First-principles data

When a Ga atom (bonded to 4 O; 3.63 Å from the defect) at interstitial H (charge +1; as a hydroxyl; nearest metals Ga at 2.3 Å, Ga at 2.4 Å, Ga at 2.4 Å, Ga at 2.5 Å and Ga at 2.9 Å) in amorphous Ga2O3 is calculated with HSE06 on r²SCAN geometries (remark: such values missed their lab check; a learned potential made the glass), the ⁷¹Ga C_Q is 21.3 MHz.
When one N2 molecule in amorphous Na2Si2O5 (at one cell's bottleneck, in a ring of 3 Na, 3 Si and 6 O atoms, centred 1.04 Å from the nearest atom of the undisturbed glass, closest contact N to Na 2.43 Å) is calculated with PBE0-D3(BJ) on r²SCAN+rVV10 geometries (remark: not checked against measurements; a learned potential made the glass; bonds of the glass change; a lower path may be missing), the gas permeation barrier, taken as the maximum insertion energy along the easiest path through the glass with respect to the free gas is 1.58 eV and the diffusion energy barrier ΔE_diff (top of the easiest pathway through the glass, with the lowest-energy site as zero) is 1.69 eV.
We ran TASK on a Si dangling bond (backed by three Si) with B in place of the Si near the interface of SiO2 on Si0.75Ge0.25(001) strained to Si (depth in Si0.75Ge0.25 = 0.8 Å, relative to interface 2) (remark: one site in one model; the same calculation in HSE06 missed its lab check) and found that its 0/-1 trap level above the Si0.75Ge0.25 valence band edge is 0.45 eV.
When the reaction O-AlCl2* + H2 → O-AlHCl* + HCl (co-reactant's ligand exchange; following O-H* + AlCl3 → O-AlCl2* + HCl; the grafted Al is bonded to one O and one OH of the surface) on α-cristobalite SiO2(101) surface with 4.9 single silanol groups/nm² (periodic cell with a 1.63 nm² cross section) is calculated with HSE06-D3(BJ)//r²SCAN+rVV10 (remark: r2SCAN+rVV10 missed its lab check on barriers), the intrinsic activation energy (adsorbed state to transition state) is 1.87 eV, the saddle-point energy relative to the reactant asymptote is 1.75 eV and the E_a,rev (from adsorbed products) is 0.58 eV.
When the recoil ejection of I from the surface of H-passivated Si(111) (one H per top-layer Si) after substitution of I for H at 2.6 nm⁻² (primary knock-on atom I in the topmost position, 1 I–Si bond to the slab, directed along the normal toward vacuum, 1.15 nm² cell, 0 K) is calculated with r²SCAN (remark: this method missed its lab check on differences between elements' cohesive energies), the single-point removal energy of neutral I with no geometry optimization is 3.09 eV.
When Sc_Si in the outermost plane of the mixed Si/Ti-terminated C54-TiSi2(131) surface (cell edges a₀ < b₀ < c₀) is calculated with BEEF-vdW on rescaled rev-vdW-DF2 geometries (remark: the same calculation in rev-vdW-DF2 missed its lab check on pure metals), the ΔE_sub (Sc from Sc(s), Si to Si(s)) is 0.61 eV and the seg. energy (ref. like site at depth 4.6 Å, negative favors this site) is -0.45 eV.
When wurtzite ZnO with Cd on 8.33% of the cation sites ((0001) film at -1% biaxial strain, one quasi-random Zn44Cd4O48 cell, uniform polarization reversal through the layered hexagonal structure) is calculated with HSE06 on r²SCAN+rVV10 geometries, the calculated band gap (at the transition state) is 2.7 eV.
When an In atom (bonded to 6 O at 2.11 to 2.52 Å) in amorphous InGaO_x (In/Ga = 2/1) (melt-quench model no. 6, without defects) is calculated with LAK on r²SCAN geometries (remark: such values missed their lab check, which had only other elements; a learned potential made the glass), the indium-115 quadrupolar coupling C_Q is 200 MHz.
We ran r²SCAN on a Zn atom (bonded to 4 O; 3.63 Å from the defect) at an O vacancy (charge +2; the missing O was bonded to 2 In, 1 Ga and 1 Zn; nearest metals In at 2.3 Å, Zn at 2.5 Å, Ga at 2.8 Å, In at 2.8 Å and Ga at 3.0 Å) in In-Ga-Zn oxide (amorphous, 1:1:2 metal atomic ratio) (remark: not checked against measurements; a learned potential made the glass; without the cell's charged background, about 0.2 eV higher per unit of positive charge; with the core hole its sign may differ) and found that its Zn 1s BE shift (initial state only) vs. mean Zn BE of the defect-free film is 0.70 eV and its initial-state Zn 1s core-level shift (CLS) from the same atom's binding energy in the pristine structure is 0.21 eV.
We ran r²SCAN+rVV10 on a shorted capacitor of polar (Pca21) Hf0.5Zr0.5O2 (001) between O-ended IrO2(100) electrodes (8 cation planes thick, ordered alloy, rutile IrO2 strained to fit the film, abrupt single-domain model, polarization counted from cubic fluorite, with 1/2 O added for each outermost cation at its top interface, polarized toward the top interface, reached by spontaneous reversal from the opposite polarity, at the interface that the polarization points away from) (remark: not checked against measurements; the film reconstructed here) and found that its interfacial Zr–O contact density (Zr in the film, O in the electrode) is 6.3 per nm², its smallest interatomic separation between film-side Zr and electrode-side O is 2.17 Å, its mean separation of film Zr and electrode O atoms in contact across the interface is 2.44 Å, its interfacial Hf–Ir contact density (Hf in the film, Ir in the electrode) is 7.6 per nm², its smallest interatomic separation between film-side Hf and electrode-side Ir is 2.92 Å and its mean separation of film Hf and electrode Ir atoms in contact across the interface is 3.41 Å.
When the dissociation of adsorbed SiH4 into adsorbed SiH3 and H on F-precovered Mo(321) (10.8 F atoms per nm²) (simulation cell of 1.11 nm² in the surface plane) is calculated with harmonic transition-state theory on rev-vdW-DF2 (remark: this method missed its lab check on clean surfaces' barriers; the layer rearranges into a higher form than its reference, and a lower one may exist; the saddle has no imaginary mode on a rigid slab), the log10(k_rev/s⁻¹) at 300 °C, per site at unit coverages is 9.0.
We ran PBEsol on r²SCAN geometries on Pt migration by the vacancy mechanism in RhSi in Pnma (on Rh's site, paired with a vacancy of Rh, axes b < a < c) (remark: not checked against measurements; activation energies built on it missed their lab check) and found that its migration energy along [010] is 3.07 eV, its upper-bound migration barrier for diffusion in the (001) plane is 3.14 eV, its E_m (3D), upper bound is 3.52 eV and its E_saddle,max (solute hops) − E_min (solute–vacancy pair) is 3.05 eV.
When an F atom (in F6W; bonded to W, and to 2 Zn of the surface) of reacted WF6 (split into F5W (on O and Zn) and F (on Zn)) on ZnO(10-10) (wurtzite), fluorinated, 11.9 F per square nanometre (adsorbed at a surface density of 0.75 × 10¹⁴ per cm²) is calculated with r²SCAN ΔSCF on r²SCAN+rVV10 geometries (remark: not checked against measurements; the surface is metastable, as it has a lower form; other products may be lower), the F 1s XPS chemical shift referenced to the F atom bonded to W in the free WF6 molecule is -1.28 eV, the initial-state contribution to the fluorine 1s chemical shift from fluorine bonded to tungsten in WF6 vapour is 0.18 eV and the F 1s core-level shift minus its initial-state part, relative to F bonded to W in gas-phase WF6 is -1.46 eV.
When an O atom (bonded to 1 In, 1 Ga and 1 Zn; 2.77 Å from the defect) at interstitial H (charge +1; as a hydroxyl; nearest metals Zn at 2.5 Å, Zn at 2.6 Å, Ga at 3.3 Å, Zn at 3.4 Å and In at 3.4 Å) in InGaZnO4 (amorphous, low density, 5.24 g/cm³) is calculated with HSE06 on r²SCAN geometries (remark: such values missed their lab check; a learned potential made the glass; includes a lasting rearrangement of the glass), the ¹⁷O quadrupolar coupling constant C_Q is 5.74 MHz.
We ran LAK on r²SCAN geometries on an O atom (bonded to 2 Ga and 1 Zn; 3.60 Å from the defect) at interstitial H (charge -1; as H on metal; nearest metals Ga at 1.6 Å, Zn at 2.0 Å, Ga at 3.1 Å, Zn at 3.1 Å and Zn at 3.2 Å) in amorphous Ga-Zn oxide (Ga:Zn = 5:1) (remark: such values missed their lab check; a learned potential made the glass; usually not the lowest form at this charge; includes a lasting rearrangement of the glass) and found that its ¹⁷O quadrupolar coupling constant C_Q is 4.90 MHz.
We ran rev-vdW-DF2 on r²SCAN+rVV10 geometries on one Ca atom on free-standing monolayer 1H-MoS2 with a 21.8° tilt boundary of pentagons and heptagons, with Mo-Mo bonds (remark: the same calculation in r2SCAN+rVV10 missed its lab check; the saddle is unconfirmed) and found that its transition-state energy relative to the isolated atom, for passage through the sheet is 0.86 eV and its transition-state energy of through-layer migration, adatom on the pristine layer as reference is 2.21 eV.